Simulation summary

DFT-HSE06 predicts that Mg3HgTe4 in P-43m has a theoretical smallest valence-to-conduction band separation at the same k-point of 1.97 eV, a theoretical E_gap with SO coupling of 1.68 eV, a crystal density of 4.77 g cm⁻³ and an energy relative to competing phases of 8 meV/atom. DFT-PBEsol predicts that the (001) facet of Al5V2Ge5 in Cmcm has a vacuum work function of 4.65 eV. r2SCAN+U gives Mn2ErO5 in Pbam (remark: 4f moments left out) a magnetic moment per atom of 0.00 μB/atom. r2SCAN+U predicts that NiO2H in Cm has a compression modulus of 112 GPa.